Mg2NiRhGe2 in Ibam was studied in r2SCAN, where its formation energy equals -0.4 eV/atom.
DyAs in Fm-3m was studied in r2SCAN, where its volume-normalized absorption cross section of a small nanosphere in water (400–700 nm) equals 12 μm²/μm³ and its volume-normalized absorption cross section of a small nanosphere in water (700–1350 nm) equals 4.4 μm²/μm³.
Within r²SCAN+U+rVV10, Cs3RbCo2Cl8 in P-3m1 is found to have an avg. Bader vol. (Cs) of 41.7 Å3, an avg. Bader vol. (Rb) of 25.0 Å3, an avg. Bader vol. (Co) of 12.9 Å3 and an avg. Bader vol. (Cl) of 37.1 Å3.
Within r2SCAN, TaNb14Rh in Cmmm is found to have a width of the hyperbolic region of 0.00 eV and an average interband ε₂ between 800 and 2500 nm of 44.
Within HSE06, ordered Ge0.3125Si0.6875 in Cm is found to have a calculated band-gap energy of 1.1 eV.
Within r2SCAN, Ta5Ge in Cmmm is found to have an average interband ε₂ between 800 and 2500 nm of 47.
Within r2SCAN, La3AuGeS7 in P63 is found to have a V_zz(La) of -7.49 ×10²¹ V/m², an EFG asymmetry parameter η at the La site of 0.96, a magnitude of the La quadrupole coupling constant of 37.3 MHz, a highest La NQR frequency of 7.21 MHz, a V_zz(Ge) of -2.32 ×10²¹ V/m² and an EFG asymmetry parameter η at the Ge site of 0.00.
BaRh2As2 in C2/c was studied in r2SCAN, where its formation energy equals -0.9 eV/atom.
Within HSE06, KBa2MnCl8 in P-1 is found to have a calculated band-gap energy of 2.0 eV.
Within r2SCAN, ScNiPtZn in I-4m2 is found to have an imaginary part of the dielectric constant due to interband transitions at 0.5 eV of 14, an imaginary part of the dielectric constant due to interband transitions at 0.75 eV of 26, an imaginary part of the dielectric constant due to interband transitions at 1 eV of 43, an imaginary part of the dielectric constant due to interband transitions at 1.25 eV of 35, an imaginary part of the dielectric constant due to interband transitions at 1.5 eV of 26 and an imaginary part of the dielectric constant due to interband transitions at 2 eV of 21.
Within r2SCAN, La2YRh9 in R-3m is found to have an imaginary part of the dielectric constant due to interband transitions at 0.5 eV of 84, an imaginary part of the dielectric constant due to interband transitions at 0.75 eV of 61, an imaginary part of the dielectric constant due to interband transitions at 1 eV of 48, an imaginary part of the dielectric constant due to interband transitions at 1.25 eV of 45, an imaginary part of the dielectric constant due to interband transitions at 1.5 eV of 44 and an imaginary part of the dielectric constant due to interband transitions at 2 eV of 28.
NiSn2F6 in C2/c was studied in r²SCAN+U, where its rate of change of the band gap with pressure equals -81.2 meV/GPa, its calculated volumetric deformation potential of the energy gap equals 2.60 eV, its calculated hydrostatic deformation potential of the lowest direct gap (dE/d ln V) equals 2.83 eV, its log-log slope of magnetic moment versus volume equals 0.00 and its incompressibility K equals 32.1 GPa.